With LAK on r²SCAN geometries, we obtain for an O atom (bonded to 2 In, 1 Ga and 1 Zn; to 2 In and 1 Zn without the defect; 2.53 Å from the defect) at interstitial H (charge -1; as H on metal; nearest metals Zn at 1.6 Å, In at 1.9 Å, Ga at 2.8 Å, In at 2.9 Å and Ga at 3.0 Å) in amorphous InGaZnO_x (In/Ga/Zn molar ratio 4/1/1) (remark: such values missed their lab check; a learned potential made the glass; usually not the lowest form at this charge; includes a lasting rearrangement of the glass) a ¹⁷O C_Q of -1.77 MHz. With rev-vdW-DF2, we obtain for Hf(NH2)I3 adsorbed on HfN(100) exposing both Hf and N atoms a Bader net charge Q_ads of -0.81 e, a work function change upon adsorption at one adsorbate per 1.03 nm² of 0.61 eV and a highest-frequency harmonic mode of the adsorbate of 3407 cm-1. Calculations on P diffusing interstitially in palladium (Pd) (space group Fm-3m) (p(P2) = 1 bar, dilute-solution approximation, compound formation neglected) with r²SCAN + harmonic transition-state theory (remark: not checked against measurements; run without spin, though r2SCAN would give the crystal moments; beyond the dilute limit, so only a formal value) yield a common logarithm of the permeability coefficient in atoms per metre per second at 100 °C of 29.3, a common logarithm of the permeability coefficient in atoms per metre per second at 400 °C of 24.3 and a common logarithm of the permeability coefficient in atoms per metre per second at 800 °C of 22.1. Calculations on vacancy-mediated migration of vanadium in zirconium disilicide (ZrSi2) (space group Cmcm) (replacing Zr, paired with a vacancy on the Zr sublattice, axis lengths c < a < b) with r²SCAN (remark: this method missed its lab check; an upper bound) yield an activation energy for diffusion with a frozen-in vacancy concentration of 4.15 eV. Calculations on the recoil ejection of F from the surface of HF-treated Si(111) (starting termination of one H per top Si, uptake of 3.5 HF per nm²) (fluorine at a depth of 0.28 Å from the slab's highest atom, attached through 1 F–Si bond, recoiling perpendicularly outward, 0 K, 1.15 nm² cell) with r²SCAN+rVV10 on r²SCAN geometries (remark: the same calculation in r2SCAN missed its lab check on differences between elements' cohesive energies) yield a frozen-geometry removal energy E_rem of neutral F of 6.80 eV. Calculations on an O atom (bonded to 1 In and 2 Ga; to 2 In and 2 Ga without the defect; 2.91 Å from the defect) at an O vacancy holding one H (charge -1; as H on metal; the missing O was bonded to 2 In and 1 Ga; nearest metals Ga at 1.6 Å, In at 2.4 Å, In at 2.5 Å, Ga at 3.2 Å and Ga at 3.4 Å) in amorphous In-Ga oxide (In:Ga = 1:2) with r²SCAN (remark: such values missed their lab check; a learned potential made the glass; metals trap two of the electrons, and in HSE06 such forms are almost never as stable as charge +1; includes a lasting rearrangement of the glass) yield a ¹⁷O C_Q of 6.39 MHz and an asymmetry parameter of the nuclear quadrupole interaction of 0.34. With HSE06, we obtain for a complex of Li replacing Ga and In replacing Ga in wurtzite gallium nitride (space group P6_3mc) (charge -1, spin 1/2, about Cs symmetry, nucleus: Ga with 4 N at 1.93 to 1.97 Å, 1.94 Å from the atom with the most spin) (remark: the isotropic part lacks core polarization) a ⁶⁹Ga isotropic hyperfine coupling of -91.6 MHz and a Ga-69 dipolar hyperfine constant A_dip (A∥ = A_iso + 2A_dip) of -0.39 MHz. With HSE06, we obtain for an O vacancy with added 2 F near the interface of monoclinic HfO2(001) on amorphous SiO2 (0.6 Å into the amorphous SiO2 from interface 1) (remark: one site in one model; involves a charge at which the stack's own anions bond to each other; this method missed its lab check) a trap level Et(+2/0) above EV of monoclinic HfO2 of 1.02 eV. Calculations on the reaction Sr* + 2 F* + Hdmae(g) → Sr vacancy + SrF(dmae)(g) + HF(g) (dmae = 2-dimethylaminoethoxide) at a top Sr atom (originally bonded to 7 F) on (111) SrF2 (periodic surface cell, 1.29 nm² in area) with HSE06-D3(BJ)//r²SCAN+rVV10 (remark: r2SCAN+rVV10 missed its lab check on which materials etch) yield a ΔE_overall per atom removed of 6.93 eV. With r²SCAN, we obtain for a Zn atom (bonded to 4 O; to 5 O without the defect; 3.36 Å from the defect) at an O vacancy holding two H (charge 0; as two H on metals; the missing O was bonded to 2 In and 2 Zn; nearest metals In at 2.0 Å, Zn at 2.0 Å, Zn at 2.2 Å, In at 2.7 Å and Ga at 3.3 Å) in melt-quenched amorphous InGaZnO4 (quench rate 3 K/ps) (remark: such values missed their lab check; a learned potential made the glass) a ⁶⁷Zn quadrupolar coupling constant C_Q of -26.6 MHz and an asymmetry parameter of the nuclear quadrupole interaction of 0.44. Calculations on an O atom (bonded to 1 In, 1 Ga and 2 Zn; 2.82 Å from the defect) at an O vacancy with one H 2.0 Å away (charge -1; as H on metal; the missing O was bonded to 1 In, 1 Ga and 1 Zn; the metals nearest to the vacant site are Zn at 1.6 Å, Ga at 1.7 Å, In at 2.3 Å, Zn at 3.4 Å and In at 3.4 Å) in amorphous InGaZnO_x (In/Ga/Zn molar ratio 5/1/6) with HSE06 on r²SCAN geometries (remark: such values missed their lab check; a learned potential made the glass; it may ionize in a larger cell; metals trap two of the electrons, and in HSE06 such forms are almost never as stable as charge +1) yield a ¹⁷O C_Q of 2.29 MHz. With r²SCAN+rVV10//rev-vdW-DF2, we obtain for CH3CCH* → CH3CC* + H* on Al/Ni-terminated NiAl(110) with 5.3 preadsorbed Al(CH3) per nm² (slab area 0.94 × 10⁻¹⁴ cm² per cell) (remark: the same calculation in rev-vdW-DF2 missed its lab check on clean surfaces' barriers; the layer rearranges into a higher form than its reference, and a lower one may exist; any barrier to entering the layer is left out) an ETS relative to the gas-phase reactant of -0.38 eV.